Simulation summary

Hf3ZrCN2 (space group R3m), (11-20) surface, 6.4 Å film by r2SCAN → average nearest-neighbor distance 2.112 angstrom, height difference between the highest and lowest nuclei in the film 4.943 angstrom, minimum nearest-neighbour distance 2.022 angstrom
C1 N2 Ti3 (space group P4/nmm), (1 0 0) facet, 9.0-Å-thick slab by r2SCAN → average nearest-neighbor distance 2.049 angstrom, height difference between the highest and lowest nuclei in the film 7.629 angstrom, minimum nearest-neighbour distance 1.992 angstrom
SrAu4ZnIn, (100) film, about 7 Å thick, with Cu for the outermost Au by PBEsol → average nearest-neighbor distance 2.623 angstrom, vertical distance between the top and bottom atoms 5.519 angstrom, minimum distance d_min from a substitution site to any atom in the rest of the slab 2.521 angstrom
Hf2 N4 Nb1 Zr1 (space group I-4m2), (1 0 0) facet, 6.7-Å-thick slab by r2SCAN → average nearest-neighbor distance 2.171 angstrom, height difference between the highest and lowest nuclei in the film 4.738 angstrom, minimum nearest-neighbour distance 2.022 angstrom
Sc1 Ti3, (001)-oriented film, t_film ≈ 9 Å, surface ∥ parent {0001}_hex, Y replacing the outermost Sc by PBEsol → average nearest-neighbor distance 2.741 angstrom, vertical distance between the top and bottom atoms 8.348 angstrom, minimum distance d_min from a substitution site to any atom in the rest of the slab 3.061 angstrom
LaPdGa (space group P-62m), (10-10) surface, 18.6 Å film by r2SCAN → average nearest-neighbor distance 2.804 angstrom, height difference between the highest and lowest nuclei in the film 17.57 angstrom, minimum nearest-neighbour distance 2.648 angstrom
Ge4 Ta3 Zr2 (space group P21/c), (0 1 0) facet, 3.5-Å-thick slab by r2SCAN → average nearest-neighbor distance 2.618 angstrom, height difference between the highest and lowest nuclei in the film 2.918 angstrom, minimum nearest-neighbour distance 2.528 angstrom
Cd2 Hg1 Se1 Te2 (space group Cmc21), (0 1 0) facet, 7.8-Å-thick slab by HSE06 → average nearest-neighbor distance 2.668 angstrom, height difference between the highest and lowest nuclei in the film 5.861 angstrom, minimum nearest-neighbour distance 2.538 angstrom